formula	symmetry	theory	optical reflectivity R at 450 nm [%]	optical reflectivity R at 550 nm [%]	optical reflectivity R at 633 nm [%]	optical reflectivity R at 650 nm [%]
orthorhombic Ni$_{5}$In$_{3}$Sn$_{2}$	Cmcm, #63	r2SCAN	43	44	48	48
tetragonal LaMnPdSi$_{2}$	I$\bar{4}$m2, #119	r2SCAN	47	49	47	47
tetragonal BiInTaO$_{6}$	P4$_{2}$nm, #102	r2SCAN	12	21	21	20
tetragonal Ti$_{5}$FeCo$_{4}$	P4/mmm, #123	r2SCAN	53	50	50	50
rhombohedral SrMg$_{2}$Au$_{4}$Zn	R$\bar{3}$m, #166	r2SCAN	73	64	67	68
tetragonal BaMg$_{9}$Al$_{2}$	I4$_{1}$/amd, #141	r2SCAN	80	77	76	75
monoclinic SrBi$_{2}$	P2$_{1}$/m, #11	r²SCAN+rVV10	56	55	56	57
hexagonal Zr$_{4}$AuC$_{2}$Sb	P$\bar{6}$m2, #187	r2SCAN	43	48	52	52
hexagonal BiInO$_{2}$	P6$_{3}$/mmc, #194	r2SCAN	50	30	54	58
LuPu2O6	Immm	r²SCAN+U	21	20	21	21
tetragonal ScCoC$_{2}$	P4/nmm, #129	r2SCAN	44	48	54	55
trigonal Fe$_{2}$Ni	P$\bar{3}$m1, #164	r2SCAN	55	61	59	59